Hf2VSe4Te2 (No. 12) | r2SCAN+D3(BJ) | density of states within about 0.2 eV of the Fermi level: 0.658 states/eV per atom
beryllium carbide (No. 225) | HSE06 hybrid DFT | formation energy: -0.32 eV/atom [measured: formation enthalpy = -117.15 kJ/mol (298.15 K)]
RhPd3 (No. 59) | DFT-LDA | calculated band gap: 0.00 eV
PoPBr (No. 156) | rev-vdW-DF2 | elastic constant C44: 31.08 GPa | Poisson's ratio (Hill average): 0.280 | longitudinal speed of sound in a polycrystal: 3.525 km/s | transverse speed of sound in a polycrystal: 1.949 km/s | elastic Debye temperature: 214.7 K